Calculated properties

single Sb atom adsorbed on clean InP(110)
functional: r²SCAN+rVV10
remark: this method missed its lab check on barriers
E$_d$ (hopping, second easiest direction): 1.050 eV

hydroxylated monoclinic HfO2(001), with 7.6 bridging OH per nm², after adding 7.6 HF per nm², one impact of a neutral 50 eV Ar atom, incident along the normal, aimed at a point 0.1 Å from the highest Hf atom, on a line that passes 0.70 Å from F at the top and 1.99 Å from H at the top, slab at 0 K, depths below the host's highest atom, negative above it
functional: r²SCAN molecular dynamics
remark: one trajectory, not a mean
depth coordinate of the projectile at time 0.8 fs: -3.19 angstrom
depth coordinate of the projectile at time 5 fs: -2.54 angstrom
depth coordinate of the projectile at time 9.2 fs: -1.89 angstrom
depth coordinate of the projectile at time 13.4 fs: -1.27 angstrom
depth coordinate of the projectile at time 16.1 fs: -0.93 angstrom
depth coordinate of the projectile at time 19.1 fs: -0.62 angstrom

(Ca, Ti)-codoped w-GaN with Ca on 16.7% and Ti on 16.7% of cation sites, (0001) film at +2% biaxial strain, one quasi-random Ga32Ca8Ti8N48 cell, uniform polarization reversal through the layered hexagonal structure
functional: r²SCAN+rVV10
remark: not checked against measurements
switching barrier E$_b$: 284.6 meV per formula unit
reaction energy of polarization switching, E$_{final}$ − E$_{initial}$, without dopant rearrangement: 2.1 meV per formula unit
½ΔP on switching, c-axis component: 111.9 μC cm⁻²

α-cristobalite SiO2(101) with 4.9 single silanols per nm², band of the O-H stretch of weakly hydrogen-bonded OH bonded to Si (the higher in wavenumber of 2 such; 2 modes per cell) at the reacting site before the step O-H* + Hf(MeCp)2Me(OMe) → O-Hf(MeCp)Me(OMe)* + MeCpH, 1.6 nm² cell
functional: PBEsol
remark: not checked against measurements; rough, from few k-points
absolute IR intensity A per cell (E ∥ surface, both directions summed): 790 km/mol